With RPBE//r2SCAN+rVV10, we obtain for the reaction Ti(NMe2)4 → Ti(NMe2)3* + NMe2* (dissociative adsorption) on bare Al(111) (1.10 nm² cell) (remark: r2SCAN+rVV10 missed its lab check on barriers; a higher saddle may lie on the way; a lower path may exist; crowded by its periodic images; the saddle covers only part of the step; the saddle may be that of another motion) an activation energy from the adsorbed state of 0.38 eV, a transition-state energy relative to the separated reactants of 1.37 eV, a reverse barrier of 0.16 eV and an overall activation energy, largest rise from any state to a later one of 1.37 eV.
Calculations on a surface N atom (bonded to 2 H, and to O of the adsorbate; donating an H bond to N; 0.7 Å above the adsorbate-free surface's top heavy atom) beside reacted O3 (split into H2NO (with NH2 from the slab, with no bond to the surface) and O2 (on Si)) on α-cristobalite SiO2(101) surface with 4.9 NH2 groups per nm² (adsorbate coverage of 0.61 per nm²) with HSE06 ΔSCF on r2SCAN+rVV10 geometries (remark: its lab check passed, but had no case like this; one of several forms of this termination; the surface is metastable, as it has a lower form; other products may be lower) yield a binding energy Eb of the nitrogen 1s level with respect to the vacuum level of the surface without adsorbates (calibrated to one measured line) of 405.11 eV.
Calculations on antisite disorder in Cu2Al3 (space group P-3m1) (long-range order parameter 0.75, where 1 is ordered and 0 random) with DFT (PBEsol) (remark: a cell changed shape, which a film might not allow) yield a minimum Cu–Cu nearest-neighbor distance of 2.44 Å, a minimum interatomic distance r_min for Cu-Al pairs of 2.37 Å and a minimum Al–Al nearest-neighbor distance of 2.50 Å.
With r2SCAN+rVV10, we obtain for P on the Mo site at the coincidence interface between the (110) face of tetragonal MoSi2 and two graphene layers (substitutional solute, most open Mo site, 0.71 nm² of interface per solute atom, 4:13 commensurate surface cells, in-plane rotation 13.9°, graphene strained 2.1% and 1.8%) (remark: not checked against measurements; an idealized interface, with no sites tried inside the graphene) an energy change on moving the solute from a substitutional site in bulk MoSi2 to the segregation site of -4.29 eV.
Calculations on Ru at the Y position (RuY) in C-type Y2O3 (8a site, 6-fold coordinated by O, average neighbour distance 2.28 Å, at the chemical potentials giving the lowest formation energy, μ_Ru = 0 eV and μ_Y = -6.74 eV referenced to the elements) with r2SCAN with HSE06 band edges (remark: the defect may not keep this charge in a larger cell; an unsure finite-size correction; not checked against measurements) yield a formation energy in the +5 charge state with the Fermi level at the valence band maximum of -3.46 eV and a formation energy in the -5 charge state with the Fermi level at the valence band maximum of 27.27 eV.
Calculations on a single Ir adatom at a B step (with a triangular microfacet) of Os(0001) with transition-state theory on r2SCAN+rVV10 (remark: this method missed its lab check on barriers) yield a Γ_hop per path for step descent at 25 °C of 1.4e+08 s⁻¹, a Γ_hop per path for step descent at 100 °C of 8.6e+08 s⁻¹, a Γ_hop per path for step descent at 250 °C of 7e+09 s⁻¹ and a Γ_hop per path for step descent at 400 °C of 2.2e+10 s⁻¹.
With DFT (PBEsol), we obtain for brittle cleavage along a (0001) sheet of Au solutes occupying Co lattice sites in Co (space group P63/mmc) (Γ_Au = 4.78 nm⁻² (1 per 4 primitive 2D cells), cell charge q = 0, cleaved between atomic planes spaced by 1.98 Å) (remark: this method missed its lab check) a segregation energy per Au atom from the bulk to the relaxed fracture surface (negative for an embrittler) of -1.28 eV and a relative change in relaxed W_sep vs. the pure crystal of -19.4 %.
Calculations on a pair made of Mg at the Si position and P at the C position (MgSi–PC) in 4H-SiC (4H polytype, charge +2, spin 3/2, on the quasi-cubic site of C and the quasi-cubic site of Si, about C3v symmetry, nucleus: C with 4 Si at 1.93 to 1.97 Å and 1 Mg at 2.36 Å, 3.15 Å from the atom with the most spin) with hybrid DFT (HSE06) yield a ¹³C isotropic hyperfine parameter a_iso of 9.62 MHz, a dipolar ¹³C hyperfine coupling constant T (A∥ = a_iso + 2T) of -0.62 MHz, a Voronoi spin population of the atom of 0.058 electrons, a spin-up minus spin-down s occupation in the atom's PAW sphere of 0.005 electrons and a PAW-sphere p spin population of the atom of 0.035 electrons.